Calculated properties

Q: What does LAK on r²SCAN geometries give for a metal with a share of the trapped electrons at an O vacancy holding one H (charge -1; with two electrons trapped on metals) in a-InGaZnO (In:Ga:Zn = 2:3:1) (remark: such values missed their lab check, which had only other elements; a learned potential made the glass; some sites may ionize in a larger cell; some sites aren't minima in HSE06; some sites include a lasting rearrangement of the glass; most sites are probably less stable than at charge +1)?
A: The size of the quadrupole coupling C_Q of ¹¹⁵In (mean over 26 sites where that is In) is 257 MHz, the size of the quadrupole coupling C_Q of ¹¹⁵In (lowest of 26 sites where that is In) is 91 MHz, the size of the quadrupole coupling C_Q of ¹¹⁵In (highest of 26 sites where that is In) is 403 MHz, the scatter (1σ) of the size of the quadrupole coupling C_Q of ¹¹⁵In (over 26 sites where that is In) is 78 MHz, the size of the quadrupole coupling C_Q of ¹¹⁵In (mean over the 6 sites where it's bonded to 3 O) is 304 MHz and the size of the quadrupole coupling C_Q of ¹¹⁵In (mean over the 14 sites where it's bonded to 4 O) is 248 MHz.

Task: estimate the LAK on r²SCAN geometries result for the nearest metal to an H on metal at an O vacancy holding two H (charge 0) in low-density non-crystalline InGaZnO₄ (mass density 4.75 g/cm³) (remark: such values missed their lab check, which had only other elements; a learned potential made the glass; some sites include a lasting rearrangement of the glass).
Answer: size of the quadrupole coupling C_Q of ¹¹⁵In (mean over 6 sites where that is In) 278 MHz, size of the quadrupole coupling C_Q of ¹¹⁵In (lowest of 6 sites where that is In) 93 MHz, size of the quadrupole coupling C_Q of ¹¹⁵In (highest of 6 sites where that is In) 467 MHz and scatter (1σ) of the size of the quadrupole coupling C_Q of ¹¹⁵In (over 6 sites where that is In) 150 MHz